Computed values

the gas-phase dissociative electron attachment e⁻ + VMe → V + CH3⁻; r2SCAN-D4//ωB97X-D3(BJ) (remark: not checked against measurements; a ground state's spin is unsure); E<sub>th</sub> (thermochemical, 0 K) 2.86 eV
POCl⁺ + O + 2e⁻ channel in electron ionization of gaseous PO<sub>2</sub>Cl; r2SCAN-D4//ωB97X-D3(BJ) (remark: not checked against measurements); E<sub>th</sub> (thermochemical, 0 K) 15.80 eV
MnS⁺ + S + 2e⁻ channel in electron ionization of gaseous MnS<sub>2</sub>; ωB97M-V//ωB97X-D3(BJ) (remark: not checked against measurements; spin-contaminated); E<sub>th</sub> (thermochemical, 0 K) 10.95 eV
the gas-phase dissociative ionization e⁻ + SnF(OH)3 → SnF(OH)2⁺ + OH + 2 e⁻; B2GP-PLYP-D3(BJ)//ωB97X-D3(BJ) (remark: not checked against measurements); E<sub>th</sub> (thermochemical, 0 K) 12.37 eV
electron-impact ion-pair formation from gas-phase RhOI<sub>2</sub> giving rearranged RhI<sub>2</sub>⁺ and O⁻; B2GP-PLYP-D3(BJ)//ωB97X-D3(BJ) (remark: not checked against measurements); E<sub>th</sub> (thermochemical, 0 K) 11.57 eV
the gas-phase dissociative electron attachment e⁻ + SnMe3(CH2SiMe3) → SnMe3⁻ + CH2SiMe3; PBE0-D3(BJ)//ωB97X-D3(BJ) (remark: not checked against measurements); E<sub>th</sub> (thermochemical, 0 K) 1.46 eV
the gas-phase dissociative electron attachment e⁻ + GeMe2(iPr) → GeMe2 + iPr⁻; r2SCAN-D4//ωB97X-D3(BJ) (remark: not checked against measurements; a structure keeps a stray imaginary mode); E<sub>th</sub> (thermochemical, 0 K) 2.14 eV
the gas-phase dissociative electron attachment e⁻ + (CF3CO)2O → CF3CO2⁻ + CF3CO, parent molecule: trifluoroacetic anhydride; r2SCAN-D4//ωB97X-D3(BJ) (remark: not checked against measurements); E<sub>th</sub> (thermochemical, 0 K) -0.58 eV